Calculated properties

1. Ta₂Nb₃C₂N₃ in Amm2, no. 38: SevenNet-0 (machine-learned potential) formation energy from the elements -0.67 eV atom⁻¹
2. HfSi₃C₄ in P3m1, no. 156: r2SCAN meta-GGA cell length a 3.179 Å, cell parameter along the c axis 21.29 Å, mass per unit volume 5.540 g/cm³, average nearest-neighbor distance 1.931 Å